DFT results

Within HSE06 hybrid DFT, SnFe3Ge2 in P6/mmm is found to have a net moment of 1.3 μB per atom. Within PET-MAD-S 1.6 (machine-learned potential), B6P in R-3m (at 5 GPa) is found to have a mean lattice thermal conductivity at 300 K of 147.3 W/(m K), a lattice thermal conductivity across the c axis at 300 K of 157.1 W/(m K), a lattice thermal conductivity along the c axis at 300 K of 127.7 W/(m K) and a mean lattice thermal conductivity at 300 K with a single isotope of each element of 162.6 W/(m K). Measurements on B6P (R-3m) at ambient pressure find a thermal conductivity of 0.38 W/(cm K) (polycrystal, 298 K, impure oligocrystalline sample). Measurements on B6P (rhombohedral, R-3m) at ambient pressure find a thermal conductivity of 0.38 W/(cm K). Measurements on B6P (boron carbide type, R-3m) at ambient pressure find a thermal conductivity of 38 W/(m K) (polycrystal, 300 K). LiCuSc₂S₄ in I4̄2m was studied in HSE06 hybrid DFT, where its calculated smallest direct gap equals 2.892 eV. SrZn2O3 in Immm was studied in MACE-MPA-0+D3(BJ) (machine-learned potential), where its volume equals 13 Å³ per atom.